P-type transport in Ba₅BiSbO₂ (P4/mmm) was studied in HSE06 + SOC, where its maximum S²σ/τ at 300 K for abs(S) ≥ 100 μV/K equals 3.2 ×10¹⁰ W/(m K² s).
Conduction-band electrons in zinc diarsenide (ZnAs₂) (P2₁/c) was studied in HSE06 + SOC, where its maximum S²σ/τ at 300 K for abs(S) ≥ 100 μV/K equals 1.8 ×10¹⁰ W/(m K² s).